compound; space group; theory; plasma frequency ω_p [eV]; square root of the mean-square Fermi velocity [×10⁵ m/s]; figure of merit ρ_0λ [×10⁻¹⁶ Ω m²]; smallest intraband plasma frequency [eV]; maximum Drude plasma frequency [eV]; ρλ product along the best axis [×10⁻¹⁶ Ω m²]
Ba2CaMg9; R-3m; r²SCAN; 3.60; 4.43; 18.2; 3.35; 3.72; 17.7
Al4 Au4 Ca1; P42/nmc; r²SCAN; 4.70; 7.12; 16.7; 3.37; 5.24; 13.6
Au1 Mg2 Pt9; P4/mmm; r²SCAN; 4.91; 4.07; 9.26; 4.14; 5.25; 8.20
Nb4 Ta3 Zn1; P4/mmm; r²SCAN; 5.59; 4.28; 7.28; 3.80; 6.30; 5.77
CsMnZrS3; Cmcm; r2SCAN+rVV10; 2.10; 4.39; 51.3; 0.14; 3.06; 25.9
Cu1 Ga8 Zn2; C2/m; r²SCAN; 6.18; 9.93; 13.7; 4.94; 7.42; 9.73
Ba1 Pd1 Pt1 Sn2; I-4m2; r²SCAN; 4.58; 5.82; 14.6; 4.12; 4.80; 12.5
TaV2Ir; P42/mmc; r²SCAN; 3.68; 3.93; 14.9; 3.66; 3.71; 14.5
Co1 Pt4; I4/m; r²SCAN; 4.74; 3.83; 9.56; 4.73; 4.78; 8.74
Au2 Sr3; R-3; r²SCAN; 2.28; 3.51; 35.7; 2.03; 2.71; 26.9
Fe1 Pt5 Rh4; Pmmm; r²SCAN; 5.18; 3.27; 7.02; 3.65; 6.66; 4.51
Ba1 Nb7 O9; P4/mmm; r²SCAN; 2.91; 4.48; 27.5; 1.52; 3.40; 20.6